Computed values

Compound  Case  Functional  Remark  Result
α-cristobalite SiO2(101) surface with 4.9 single silanol groups/nm²  reaction O-AlEt(OH)* + H2O → O-Al(OH)2* + C2H6 (co-reactant's ligand exchange; following O-H* + AlEt3 → O-AlEt2* + C2H6 and then O-AlEt2* + H2O → O-AlEt(OH)* + C2H6; the grafted Al is bonded to one O and one OH of the surface), simulation cell of area 1.63 nm²  rev-vdW-DF2//r2SCAN+rVV10  not checked against measurements; includes a rearrangement of the surface  adsorption energy before reaction (negative if bound) -1.01 eV
Ge(100)-(2×1), with one SH and one H on each dimer, and every SH on the same side of the row  etch step (*Ge)2(*GeH)Ge(SH) + HF(g) → (*Ge)2(*GeH)GeF + H2S(g) (HF replacing SH), at the Ge that starts bonded to S at 2.27, Ge at 2.45, Ge at 2.46 and Ge at 2.51 Å, whose 2.27 Å bond breaks, 1.28 nm² cell  r2SCAN+rVV10  not checked against measurements  adsorption energy before reaction (negative if bound) -0.51 eV; reaction energy (from the separated reactants to the separated products) 0.14 eV; reaction energy (from the separated reactants to the adsorbed products, before desorption) -0.14 eV; desorption energy of the gaseous product 0.28 eV